First-principles data

crystal; space group; case; theory; result
Cd2SeTe; I-42d; at 1.5 GPa; RS-DDH; theoretical min. direct gap 1.510 eV
cubic NaLaRuH6; F-43m, No. 216; under +6.75% shear between [001] and [110]; EV93; theoretical min. direct gap 2.765 eV
monoclinic Cu2HfS3; C2/m, No. 12; -; hybrid DFT (HSE06); theoretical min. direct gap 1.746 eV
rhombohedral CNH6F; R3m, No. 160; biaxial ε∥ = +1.5%, (0001) plane; HSE06+D3; "theoretical min. direct gap 8.455 eV; strain energy per atom 0.403 meV/atom; direction-averaged in-plane stress σip (positive for tension) 0.698 GPa"
rhombohedral Lu2YAlO6; R-3, No. 148; with the lattice vectors of La2YAlO6; DFT (PBEsol); theoretical min. direct gap 3.647 eV
Al2CS; P-4m2; -; DFT (PBEsol); theoretical min. direct gap 1.327 eV
YAlO3 perovskite; -; biaxial ε∥ = -2.4%, (001) plane; HISS; theoretical min. direct gap 7.971 eV
monoclinic Ba2Cu3AgO4; C2/m, No. 12; -; hybrid DFT (HSE06); theoretical min. direct gap 2.869 eV